monoclinic LaRh2PtB (space group P2/m), yttrium on the lanthanum site (YLa), 1 in 6 by r2SCAN meta-GGA -> ΔE_sub -0.52 eV
TiN3Cl3 (space group P-1), Te substituting for Cl (site 2 of 3), 1 in 12 by r2SCAN+D3(BJ) -> ΔE_sub 3.05 eV
Cd4HgS4Se (space group Imm2), (010) surface, 4.2 Å film by HSE06 hybrid DFT -> computed band gap 2.51 eV
Ca2HfIr3 (space group P63/mmc), (10-10) surface, 14.7 Å film by DFT (PBEsol) -> E_vac − EF 3.29 eV